Calculated properties

Crystal & Symmetry & Case & Functional & Remark & Result \\
\hline
cubic BAs & F-43m & interstitial Ag, with the pure elements as reservoirs & r²SCAN with HSE06 band edges & a lower state may be missing; not checked against measurements & formation energy with Fermi level in mid gap 6.50 eV; most stable charge with Fermi level in mid gap 1 e \\
amorphous In-Ga-Zn oxide (In:Ga:Zn = 1:1:2) & - & In atom (neighbours O at 2.07, 2.08, 2.11 and 2.12 Å; nearest metal Zn at 2.91 Å; 4.34 Å from the defect) at an O vacancy with one H 3.6 Å away (charge 0; as H on metal; the missing O was bonded to 1 In, 1 Ga and 2 Zn; the metals nearest to the vacant site are In at 2.0 Å, In at 2.0 Å, Zn at 2.1 Å, Ga at 2.6 Å and Zn at 3.3 Å) & LAK on r²SCAN geometries & not checked against measurements; a learned potential made the glass; it may ionize in a larger cell; the isotropic part lacks core polarization; this form is never the stable one in HSE06 & isotropic ¹¹⁵In hyperfine coupling 130 MHz; principal ¹¹⁵In hyperfine value (smallest in size) 129 MHz; principal ¹¹⁵In hyperfine value (middle in size) 129 MHz; principal ¹¹⁵In hyperfine value (largest in size) 132 MHz \\
interstitial H in amorphous Ga-Sn oxide (Ga:Sn = 1:1) & - & - & HSE06 & a learned potential made the glass; not checked against measurements; leaves out levels buried in the valence band; some of its traps are shallow in r2SCAN, and may ionise in a larger cell & standard deviation over sites of the filled Kohn-Sham defect level (charge -1, as a hydroxyl beside two trapped electrons) 0.44 eV \\
alpha-quartz silicon dioxide & P3$_2$21, #154 & V$_{\mathrm{O}}$–Ge$_{\mathrm{Si}}$ pair, μ$_{tot}$(q = +1) = 1 μB, μ$_{tot}$(q = 0) = 0 μB, q = 0 in a metastable atomic configuration & r2SCAN & one charge is never the lowest (negative U); such energies were too low in their lab check & vertical emission energy if radiative (electron capture at charge +1) 2.55 eV; vertical photoionization energy (electron release from charge 0) 5.41 eV; vertical emission energy if radiative (hole capture at charge 0) 1.20 eV; vertical photoionization energy (hole release from charge +1) 4.06 eV \\
Al-N cleavage by aqueous acetic acid in an Al(OH)$_2$(H$_2$O)-NHAl(OH)$_2$(H$_2$O) cluster representing AlN & - & microsolvated by 3 extra waters, 1 mol/L etchant, metal binds the entering ligand first & ωB97M-V/SMD//B3LYP-D4 & this method missed its lab check; rough, as its top isn't a saddle; the metal has fewer neighbors than in many solids, so may react far more easily than its film; the metal may hold too few waters; ωB97M-V's barriers on metals are below measured ones; forms with a further bridge, which can be much lower, were left out & log10 of the Eyring rate per bond in s⁻¹ (25 °C, 1 mol/L of etchant) 4.3 \\
thermal ALD of NiSi2 on Si-terminated NiSi2(111) from Ni(EtCp)2, then Si2Cl6, then H2 & - & doses: 10 Pa for 2 s then 100 Pa for 10 s then 100 Pa for 10 s, with 5 s purges & a mean-field microkinetic model on rev-vdW-DF2 (worse than guessing on published processes) & this model missed its lab check; growth from the precursor alone may be false; the model has no sink for the precursor's carbon, so any that stays limits growth; saturation is unsure, as dense layers rebuild the surface; unlimited, CVD-like growth from an endless supply of gas, off the film's composition, with solid C favoured & net Ni growth per cycle (300 °C) 68 atoms/nm²; net Si growth per cycle (300 °C) 0.044 atoms/nm² \\
SiHCl$_3$* → SiHCl$_2$* + Cl* over Si-terminated Mo$_3$Si(110) in the presence of 3.7 PF$_3$ per nm² & - & periodic surface cell of 1.35 square nanometres & optB88-vdW//rev-vdW-DF2 & the same calculation in rev-vdW-DF2 missed its lab check on clean surfaces' barriers; a lower path, on which other bonds change too, may exist; it binds differently on the clean surface; the clean surface's value is doubtful & energy of the transition state less that on the clean surface, both relative to the gas 0.53 eV \\
hydroxylated monoclinic HfO2(001), with 7.6 bridging OH per nm² & - & reaction O-H* + O-Si(SiCl3)Cl2* → (O)2Si(SiCl3)Cl* + HCl (later ligand exchange; following O-H* + Si2Cl6 → O-Si(SiCl3)Cl2* + HCl; the grafted Si is bonded to two O and one OH of the surface; SiCl3 = trichlorosilyl), 1.06 nm² cell & rev-vdW-DF2//r²SCAN+rVV10 & r2SCAN+rVV10 missed its lab check on barriers; the products lie above the transition state; the saddle covers only part of the step; the saddle may be that of another motion & activation barrier 1.30 eV \\
monoclinic HfO2(001) on amorphous SiO2 & - & O atom (bonded to 2 Si at 1.64 Å with an angle of 136°; 4.6 Å from the defect's centre; 4.1 Å into the amorphous SiO2 from the other interface) at an O vacancy (charge 0; 6.2 Å into the amorphous SiO2 from the interface) in a stack & PBEsol ΔSCF on HSE06 geometries & atoms' shifts narrowly missed their lab check; one small model of the interface; includes this model's interface dipole & core-level O 1s binding-energy shift (relative to the mean line inside the monoclinic HfO2 without the defect) 1.72 eV; initial-state part of the O 1s shift (relative to the mean line inside the monoclinic HfO2 without the defect) 0.21 eV; final-state (screening) part of the O 1s shift (relative to the mean line inside the monoclinic HfO2 without the defect) 1.51 eV \\
Sb diffusing along the (11-22)[1-100] STGB of hcp Ru & - & - & RPBE & the same calculation in r2SCAN missed its lab check & activation energy including any defect formation (along [1-100]) 3.63 eV; activation energy including any defect formation (along [11-2-3]) 3.29 eV; activation energy in the easiest direction minus the bulk's -1.11 eV; activation energy in the easiest direction minus the bulk's, plus the segregation energy -1.61 eV \\
zinc-blende gallium(III) arsenide & - & Ge interstitial migration, path: the lowest for long-range travel, charge 0 & r2SCAN & this method missed its lab check & migration volume (positive if pressure raises the barrier) -3.7 Å³; slope of the migration barrier with tensile biaxial strain in the (001) plane (minimum over orientations) 15 meV/%; slope of the migration barrier with tensile biaxial strain in the (001) plane (maximum over orientations) 28 meV/%; slope of the migration barrier with tensile strain under uniaxial stress along [110] (minimum over orientations) -2 meV/%; slope of the migration barrier with tensile strain under uniaxial stress along [110] (maximum over orientations) 26 meV/% \\
amorphous InGaZnO_x (In/Ga/Zn molar ratio 1/4/1) & - & O atom (bonded to 1 In and 2 Ga at 1.83 to 2.24 Å), undefected host, quenched structure no. 5 & r2SCAN & such values missed their lab check; a learned potential made the glass & quadrupole coupling C_Q of ¹⁷O 5.72 MHz; field-gradient asymmetry η 0.45 \\
defect complex of C_O and H near the interface of amorphous SiO$_2$ on amorphous InGaZnO$_4$ & - & at a depth of 1.2 Å in amorphous SiO$_2$ from interface 1 & HISS & one site in one model; a metastable level in HSE06; its depth differs with its charge; the same calculation in HSE06 missed its lab check & transition level above valence band of amorphous InGaZnO4 (+1/0) 2.75 eV \\
α-Al2O3 & R-3c & C on O's site next to La on Al's site, charge 0, atom: O with 1 C at 1.71 Å and 4 Al at 1.83 to 2.20 Å, 1.7 Å from the defect & PBEsol ΔSCF on r²SCAN geometries & such values missed their lab check & core-level O 1s binding-energy shift (relative to the perfect crystal) 0.40 eV \\
decomposition of surface-bound SiH$_3$CH$_3$ to surface-bound SiH$_2$CH$_3$ and H on Si-terminated MnP-type RhSi(011) (b < a < c) bearing a F precoverage of 10.1 per nm² & - & periodic surface cell of 1.58 square nanometres & RPBE//rev-vdW-DF2 & the layer has a lower arrangement that the search missed; the surface itself rearranges; counts from the reactant's rearranged layer; may include a further rebuilding of the surface; the barrier may be too low, as DFT didn't follow the whole path; any barrier to entering the layer is left out & energy of the transition state relative to the gas-phase reactant 0.43 eV \\
clean Ir(111) & - & band of the symmetric Ir-O stretch of O bonded to three Ir (one mode per cell) at the reacting site after the step RuO4 → RuO3* + O*, slab model with a cell area of 1.0 nm² & r²SCAN+rVV10 & not checked against measurements; the product may have lower forms & infrared intensity (per cell, field normal to the surface) 2.0 km/mol \\
clean c-TaN(100) with a distorted structure & - & C atom (in CH3O; bonded to 3 H and O) of reacted SiMe3(OMe) (split into C3H9Si (on N) and CH3O (on Ta)), coverage 0.65 × 10¹⁴ cm⁻² & PBEsol ΔSCF on r²SCAN+rVV10 geometries & not checked against measurements; the thin slab distorts; the surface is metastable, as it has a lower form; the slab is probably too thin, so it may be 0.4 eV off; other products may be lower & core-level C 1s binding-energy shift (relative to C bonded to 3 H and O in gaseous SiMe3(OMe), after adding the adsorbate-free surface's work function) -2.03 eV \\
O on N's site with added H near the interface of Si3N4 on the polar faces of Al0.25Ga0.75N & - & interface 1: metal-face Al$_{0.25}$Ga$_{0.75}$N(0001)/Si$_3$N$_4$, 4.1 Å into Al$_{0.25}$Ga$_{0.75}$N & HSE06 & one site in one model; the passivant doesn't stay bonded at the defect; its depth differs with its charge; not checked against measurements & binding energy (positive if bound) relative to interstitial H 5.8 Å into the Al0.25Ga0.75N (Fermi level at the VBM of Al0.25Ga0.75N) -1.24 eV; binding energy (positive if bound) relative to interstitial H 5.8 Å into the Al0.25Ga0.75N (Fermi level at mid-gap of Al0.25Ga0.75N) -1.24 eV \\
ordered Hf$_{0.5}$Zr$_{0.5}$O$_2$ & Cmmm, #65 & Pt$_{\mathrm{Zr}}$ center & HSE06 & - & lowest stable charge -4 e \\
monoclinic zirconium dioxide & P2$_1$/c, #14 & Mg$_{\mathrm{Zr}}$–C$_{\mathrm{O}}$ pair, charge -2, on the O site with 3 Zr at 2.05 to 2.16 Å, atom: Mg with 6 O at 2.03 to 2.32 Å, part of the defect & PBEsol ΔSCF on r²SCAN geometries & such values missed their lab check, which had only other elements; the frozen core may make Mg's shifts 10 to 20% too large & core-level Mg 2p binding-energy shift (relative to Mg on Zr's site at charge -2) 0.11 eV \\
interstitial O at the interface between SiO$_2$ and Si$_{0.75}$Ge$_{0.25}$(110) strained to the Si lattice & - & 1.8-Å depth in Si$_{0.75}$Ge$_{0.25}$ relative to interface 1, 2 Si first neighbours at q = 0 versus 2 at q = -2 & HSE06 & one site in one model; one charge is only metastable; this method missed its lab check; includes rebonding & mass-weighted displacement ΔQ between the charge states (0/-2) 12.8 amu^½ Å \\
indium gallium oxide (amorphous, 1 In per 1 Ga) & - & In atom (bonded to 5 O at 2.06 to 2.18 Å), undefected host, quenched structure no. 6 & HSE06 on r²SCAN geometries & such values missed their lab check, which had only other elements; a learned potential made the glass & quadrupole coupling C_Q of ¹¹⁵In 440 MHz \\
gas-phase ligand-exchange reaction MoBr$_4$ + SiCl$_4$ → MoBr$_3$Cl + SiBrCl$_3$ & - & - & ωB97M-V//ωB97X-D3(BJ) & not checked against measurements & reaction enthalpy at 298 K 13.5 kJ/mol; Gibbs energy of reaction at 100 °C and 1 bar 3.5 kJ/mol; Gibbs energy of reaction at 200 °C and 1 bar 0.6 kJ/mol; Gibbs energy of reaction at 300 °C and 1 bar -2.2 kJ/mol; Gibbs energy of reaction at 400 °C and 1 bar -5.0 kJ/mol \\
clean Al(111) & - & ordered monolayer of the phosphonic acid C12H11O3P (R-PO(OH)2 → RPO3H* + ½ H2, R = biphenyl-4-yl), grafting density 4.84 molecules/nm², 2 per simulation cell & rev-vdW-DF2 & this kind of calculation missed its lab check & monolayer thickness (from the uncoated surface's top atom to the molecules', not counting H) 11.6 Å \\